Calculated properties

Mo1 S2 Te2 V1 [P6̄m2], aluminum replacing molybdenum, 1/4 substitution; PBE+D3(BJ); lattice constant a 3.321 Å; lattice constant c 12.68 Å; mean distance from the doped site to its 6 nearest neighbours 2.434 Å; change in volume per atom 0.639 %
Sb2FeGaO6 [R3], Ge substituting for Sb (site 2 of 2), 1 in 6; PBEsol+U (remark: doubtful: the moment doesn't fit the electron count, so bands are partly filled on this k-mesh); net spin moment of the cell 15.88 μB; largest spin moment on one atom 4.184 μB
Mo1 Si4 Ti3 [Pm]; RPBE; density of states within about 0.4 eV of the Fermi level 0.581 states/eV per atom
alpha-cristobalite SiO2 [P41212], (001) surface, 10.7 Å film; RPBE; ionization potential 8.1 eV [experimental value: SiO2 (amorphous): ionisation energy = 9.4 eV]
khatyrkite (Al₂Cu), (101) face, film 7.5 angstroms in thickness; GGA-PBEsol; surface energy 1.3 J/m2
Co1 F4 Na1 [Cmmm], oxygen replacing fluorine (next to 1 Co), 12.5% O-doped; GGA-PBEsol; net spin moment of the cell 7 μB; largest spin moment on one atom 2.725 μB
Bi2 Cs5 Sb1 Sr2 [I4mm]; PET-OMat-S+D3(BJ) (machine-learned potential); volume 49 Å³/atom
ordered Zr₀.₅Ti₀.₅O₂ [Pmc2₁], nitrogen replacing oxygen (next to 1 Ti and 2 Zr), 1/16 substitution; RPBE (remark: doubtful: it includes the strain energy of another functional's geometry); substitution energy 5.1 eV
monoclinic hafnium oxide [P2₁/c], (010) face, film 5.2 angstroms in thickness; GGA-PBEsol; electron affinity 1.9 eV [experimental value: HfO2 (phase not stated): electron affinity = 2.5 eV]
Hf1 Se1 Te1, antimony replacing selenium in a sheet, 8.33% Sb-doped; GGA-PBEsol; height between the outermost atoms 3.716 Å; mean distance from the doped site to its 3 nearest neighbours 2.816 Å; change in area per atom 0.126 %
ordered AlAs₀.₂₅Sb₀.₇₅ [Cm], (010) face, film 4.3 angstroms in thickness; GGA-PBEsol; calculated smallest direct gap 1.613 eV
C1 N2 Nb1 Ti2 [Imm2], (010) face, film 6.4 angstroms in thickness; MACE-MPA-0 (machine-learned potential); surface energy 1.5 J/m2
Mo2 Se2 Te6 W1 Zr1 [Pm]; LDA; density of states within about 0.4 eV of the Fermi level 0.445 states/eV per atom
GeSiO4 [P21]; LDA (remark: doubtful: it includes the strain energy of another functional's geometry); formation energy -2.4 eV/atom
cadmium germanium nitride, (11-20) film, ~8 Å thick, indexed on the ordered crystal's axes, outermost Cd replaced by Pb; LDA; ionization potential 5.0 eV
In4GaSb5 [I-4m2]; r²SCAN; volume 34 Å³/atom
PbCdSSe [R3m], neutral Se-on-Pb antisite, 28-atom cell, from the pure elements; GGA-PBEsol (remark: doubtful: it includes the strain energy of another functional's geometry); formation energy 1.6 eV
Ge2 Si2 Ta1 Ti1 [C2], (100) face, film 8.5 angstroms in thickness; GGA-PBE; density of states within about 0.2 eV of the Fermi level 0.582 states/eV per atom
WMo2S4Se2 [P3m1], neutral Mo-on-Se antisite (next to 3 Mo), 36-atom cell; vdW-DF; net spin moment of the cell 1.988 μB; largest spin moment on one atom 1.874 μB
AuCu3-type YSn₃ [Pm3̄m], (111) face, film 13.4 angstroms in thickness; GGA-PBEsol; mean distance to the nearest neighbour 3.138 Å; distance between the film's outermost nuclei 10.84 Å; shortest distance between two atoms 3.098 Å
Ge1 S1 Se3 Sn1 [Pm], sheet, layer number N = 1; rev-vdW-DF2; formation energy -0.2 eV/atom
Al1 B2 Ga2 P5 [R3m], (112̄0) face, film 5.4 angstroms in thickness; PBE+D3(BJ); work function 4.9 eV
monoclinic gallium oxide, (001) face, film 11.3 angstroms in thickness; GGA-PBEsol; ionization potential 6.8 eV
C2 Ca1 Ga2 [P2/m]; PET-OMat-S (machine-learned potential); shear modulus (Hill average) 58.38 GPa; Young's modulus (Hill average) 144.9 GPa; Poisson's ratio (Hill average) 0.241; longitudinal speed of sound in a polycrystal 6.143 km/s; transverse speed of sound in a polycrystal 3.589 km/s; elastic Debye temperature 481.4 K
Ge2 Ni1 Ru1 [P4/mmm], (110) face, film 6.5 angstroms in thickness; GGA-PBE; calculated band gap 0.0 eV
Ga2 In1 P1 Sb2 [I4̄m2], (100) face, film 8.5 angstroms in thickness; HSE; electron affinity 4.0 eV
Ge3 N8 Si2 Sn1 [C2]; GGA-PBEsol; shear modulus (Hill average) 96.19 GPa; Young's modulus (Hill average) 248.1 GPa; highest zone-centre vibration of the computed cell 916.3 cm⁻¹; energy of mixing from Ge3Si3N8 and Ge3Sn3N8 in the C2 structure 16.82 meV/atom
Ti2 Zr1 [P6̄m2]; LAK; density of states within about 0.4 eV of the Fermi level 0.967 states/eV per atom
Al4 Ga1 P3 Sb2 [R3m], (112̄0) face, film 4.1 angstroms in thickness; GGA-PBE (remark: doubtful: it includes the strain energy of another functional's geometry); surface energy 0.5 J/m2
Mo3 Se8 Ta1 [P6̄m2], neutral selenium monovacancy (site 3 of 4), supercell of 36 atoms; PBE+D3(BJ); mean outward shift of the defect site's first shell of neighbours 0.005 Å; largest shift of a host atom 0.070 Å
hafnium ditelluride [P3̄m1], sheet, 5L; LDA; work function 5.0 eV
titanium monosilicide [Cmmm]; MACE-MPA-0 (machine-learned potential); formation energy -0.5 eV/atom [experimental value: TiSi (Pnma): formation enthalpy = -0.853 eV/atom (298 K)]